DFT results

IrSbSe<sub>4</sub> (#12) by HSE06 + spin-orbit coupling -> S (undoped, τ ∝ 1/DOS, 600 K) 588 μV K⁻¹, S (undoped, τ ∝ 1/DOS, 900 K) 424 μV K⁻¹
AuO (C2/c) by r2SCAN + spin-orbit coupling (remark: The undoped crystal's own electrons and holes change the coefficient by 10 μV/K or more up to 10²⁰ per cm³ at 300 K, up to 10²¹ at 600 K and up to 10²¹ at 900 K, and the second set's often at heavier doping and lower temperature too. Those values, of which some even have their sign reversed, hang on the overlap, and on giving electrons and holes the same relaxation time. r2SCAN can close a real gap. HSE06 gives these bands a gap of 0.08 eV) -> S (undoped, τ ∝ 1/DOS, 300 K) 22 μV K⁻¹, S (undoped, τ ∝ 1/DOS, 600 K) 12 μV K⁻¹, S (undoped, τ ∝ 1/DOS, 900 K) 18 μV K⁻¹
RbAg<sub>3</sub>S<sub>2</sub> (#12) by r2SCAN + spin-orbit coupling (remark: The undoped crystal's own electrons and holes change the coefficient by 10 μV/K or more up to 10¹⁸ per cm³ at 600 K and up to 10¹⁹ at 900 K, and the second set's often at heavier doping and lower temperature too. Those values, of which some even have their sign reversed, hang on the gap, and on giving electrons and holes the same relaxation time. r2SCAN usually makes a gap too narrow. HSE06 gives these bands a gap of 1.15 eV) -> S (undoped, τ ∝ 1/DOS, 300 K) -956 μV K⁻¹, S (undoped, τ ∝ 1/DOS, 600 K) -482 μV K⁻¹, S (undoped, τ ∝ 1/DOS, 900 K) -323 μV K⁻¹
Ca<sub>3</sub>In<sub>2</sub>As<sub>4</sub> (#58) by HSE06 + spin-orbit coupling -> S (undoped, τ ∝ 1/DOS, 600 K) -614 μV K⁻¹, S (undoped, τ ∝ 1/DOS, 900 K) -400 μV K⁻¹